Calculated properties

According to r2SCAN+rVV10, Ti(NMe2)4 adsorbed on a free monolayer of WS2 (molecular adsorption, coverage 0.72 nm⁻²) (remark: not checked against measurements) has an adsorption energy (negative if bound) of -0.68 eV. At the RPBE-D3//r2SCAN+rVV10 level, SiHCl$_{3}$ adsorbate on Si(111) with a complete Si–Cl termination layer (molecular adsorption, coverage 0.87 nm⁻²) (remark: not checked against measurements) shows an adsorption energy (negative if bound) of -0.26 eV. At the RPBE//rev-vdW-DF2 level, CH$_{3}$ on CO/Ru(0001) at a precoverage of 5.9 CO/nm² (periodic surface cell of 1.02 square nanometres) (remark: the same calculation in rev-vdW-DF2 missed its lab check on clean surfaces) shows an adsorption energy (negative if bound) of -1.67 eV and a change in adsorption energy from the clean surface (positive if weaker) of 0.11 eV. At the HSE06-D3//r2SCAN+rVV10 level, Si2Cl6 adsorbed on Ge(100)-(2×1), with one H on each dimer atom (coverage 0.78 per nm², intact) (remark: not checked against measurements) shows an adsorption energy (negative if bound) of -0.75 eV. At the r2SCAN+rVV10 level, W(NtBu)2(NMe2)2 adsorbed on bare GaN(10-10) (molecular adsorption, coverage 0.55 nm⁻²) (remark: not checked against measurements) shows an adsorption energy (negative if bound) of -4.15 eV. At the RPBE//rev-vdW-DF2 level, HI adsorbed on Mo/Si-terminated tetragonal MoSi2(110) (remark: the same calculation in rev-vdW-DF2 missed its lab check) shows an adsorption energy (negative if bound) of -0.25 eV. At the rev-vdW-DF2 level, Si$_{2}$Cl$_{6}$(ads) on NbSi$_{2}$(10$\bar{1}$2) (Si-term., 6.5 CH$_{3}$/nm² preadsorbed) (periodic surface cell of 1.53 square nanometres) (remark: this method missed its lab check on clean surfaces; the surface itself rearranges; may include a further rebuilding of the surface) shows an adsorption energy (negative if bound) of -0.49 eV and a change in adsorption energy from the clean surface (positive if weaker) of 0.03 eV. According to optB88-vdW//rev-vdW-DF2, the HBr adsorbate on a Sc/Si-terminated ScSi(010) slab (bulk axes c < a < b) (remark: the same calculation in rev-vdW-DF2 missed its lab check; some starts fell apart, so it may be short-lived) has an adsorption energy (negative if bound) of -0.51 eV.